First-principles data

[r2SCAN+rVV10] Cs2Y2PuS6 (C2/m): volume = 31.0 A^3/atom
[r2SCAN+rVV10] C₁₈H₁₈N₂O (P1̄, No. 2): volume = 8.9 A^3/atom
[r2SCAN+rVV10] InRhF6 (C2/m): volume = 12.9 A^3/atom
[r2SCAN+U] RbLiPuO₃ (P2₁/m, No. 11): volume = 16.9 A^3/atom
[r2SCAN meta-GGA] Ta3VCr8 (P3m1): volume = 13.4 A^3/atom
[r2SCAN meta-GGA] Sr₂Zn₃In₅ (P4̄m2, No. 115): volume = 25.1 A^3/atom
[r2SCAN meta-GGA] Y3Au3Ga8 (C2/m): volume = 19.0 A^3/atom
[r2SCAN+rVV10] KBBr₃ (P2₁/c, No. 14): volume = 27.3 A^3/atom
[r2SCAN meta-GGA] MgNbRhIr (F4̄3m, No. 216): volume = 15.4 A^3/atom
[r2SCAN meta-GGA] CrAu₁₄Sn (Amm2, No. 38): volume = 17.7 A^3/atom
[r2SCAN meta-GGA] MnAgZn (P4/nmm, No. 129): volume = 15.3 A^3/atom
[r2SCAN meta-GGA] InHf3F15 (R-3c): volume = 12.2 A^3/atom